Calculated properties

r²SCAN+rVV10 gives one N2 molecule in Y2Si2O7 (amorphous) (most stable site in a single supercell, center 2.47 Å from the nearest unperturbed host atom, shortest guest–host distance d(N–O) = 2.54 Å) (remark: not checked against measurements; a learned potential made the glass) a solution energy (from the free gas, negative if bound) of 0.25 eV and a zero-point correction to the solution energy of 0.06 eV.
optB86b-vdW on r²SCAN geometries predicts that Ca replacing Zr in ZrN in Fm-3m (rich limits from the elemental reference phases or the onset of spontaneous vacancy formation, neglecting secondary compound phases) (remark: not checked against measurements) has a solution energy (Zr-rich, Ca from bulk Ca) of 0.45 eV and a solution energy (N-rich, Ca from bulk Ca) of -2.37 eV.
RPBE on r²SCAN geometries gives Cd replacing C in TiC in Fm-3m (rich limits from the elemental reference phases or the onset of spontaneous vacancy formation, neglecting secondary compound phases) (remark: not checked against measurements) a solution energy (Ti-rich, Cd from bulk Cd) of 4.98 eV and a solution energy (C-rich, Cd from bulk Cd) of 5.48 eV.
r²SCAN+rVV10 on r²SCAN geometries predicts that an Li atom dissolved interstitially in amorphous GeS2 (charge state +1, EF at midgap, averaged over the lowest-energy site of each cell) (remark: not checked against measurements; a learned potential made the glass; the guest binds to a flaw of the glass in some cells; the glass settled further in some cells) has a solution energy (against bulk Li) of -1.80 eV and a solution energy (against a free Li atom) of -3.42 eV.
RPBE on r²SCAN geometries gives interstitial Cr in WN in Pm-3m (remark: not checked against measurements) a solution energy (against bulk Cr) of -0.34 eV.
RPBE on r²SCAN geometries gives Ag replacing C in ZrC in Fm-3m (rich limits from the elemental reference phases or the onset of spontaneous vacancy formation, neglecting secondary compound phases) (remark: not checked against measurements) a solution energy (Zr-rich, Ag from bulk Ag) of 3.47 eV and a solution energy (C-rich, Ag from bulk Ag) of 4.34 eV.
r2SCAN meta-GGA predicts that an extra Ni atom in amorphous SiOₓ with x = 1.75 (charge -1, Fermi level at mid-gap, mean over cells' lowest sites) (remark: not checked against measurements; the glass is a bond-switching model) has a solution energy (against bulk Ni) of 3.41 eV and a solution energy (against a free Ni atom) of -1.18 eV.
PBEsol on r²SCAN geometries gives an Pt atom dissolved interstitially in amorphous InGaZnO4 (charge state +4, EF at midgap, averaged over the lowest-energy site of each cell) (remark: not checked against measurements; a learned potential made the glass) a solution energy (against bulk Pt) of 0.92 eV and a solution energy (against a free Pt atom) of -5.49 eV.
RPBE on r²SCAN geometries predicts that W on Mo's site in Mo3Si in Pm-3n (rich limits set by the pure elements or spontaneous vacancies, ignoring other compounds) (remark: not checked against measurements) has a solution energy (Mo-rich, W from bulk W) of 0.34 eV and a solution energy (Si-rich, W from bulk W) of -0.06 eV.
r²SCAN+rVV10 on rescaled r²SCAN geometries predicts that fluorine trapped by the titanium vacancy in TiB2 in P6/mmm (F uptake from HF with H2 evolution, at a site bordered by 1 B, counting the cost of creating the vacancy by moving one Ti to its elemental phase) (remark: not checked against measurements) has a solution energy (without zero-point energy) of 8.69 eV and a solution energy (with zero-point energy from r2SCAN) of 8.65 eV.
optB86b-vdW on r²SCAN geometries gives Be replacing Ta in Ta2AlC in P6_3/mmc (remark: not checked against measurements) a solution energy (against bulk Be and bulk Ta) of 2.27 eV.
RPBE on r²SCAN geometries gives Ge on Si's site in NiSi2 in Fm-3m (rich limits set by the pure elements or spontaneous vacancies, ignoring other compounds) (remark: not checked against measurements) a solution energy (Ni-rich, Ge from bulk Ge) of -0.03 eV and a solution energy (Si-rich, Ge from bulk Ge) of 0.44 eV.
RPBE on r²SCAN geometries gives Mg on Hf's site in HfB2 in P6/mmm (rich limits set by the pure elements or spontaneous vacancies, ignoring other compounds) (remark: not checked against measurements; may not be converged with the cell's size) a solution energy (Hf-rich, Mg from bulk Mg) of 2.50 eV and a solution energy (B-rich, Mg from bulk Mg) of -0.43 eV.
optB86b-vdW on r²SCAN geometries predicts that Ta replacing Ru in RuSi in Pm-3m (remark: not checked against measurements) has a solution energy (against bulk Ta and bulk Ru) of 1.70 eV.
PBEsol on rescaled r²SCAN geometries predicts that fluorine trapped by the niobium vacancy in Nb4N3 in I4/mmm (lowest-energy Nb site, F coordinated by 5 Nb and 12 N, vacancy formation energy included, F referenced to F2 gas and Nb to the pure element) (remark: not checked against measurements) has a solution energy (without zero-point energy) of -0.70 eV and a solution energy (with zero-point energy from r2SCAN) of -0.69 eV.
PBEsol on r²SCAN geometries gives an Co atom dissolved interstitially in amorphous MgSiO3 (charge state +3, EF at midgap, averaged over the lowest-energy site of each cell) (remark: not checked against measurements; a learned potential made the glass) a solution energy (against bulk Co) of 4.41 eV and a solution energy (against a free Co atom) of -1.41 eV.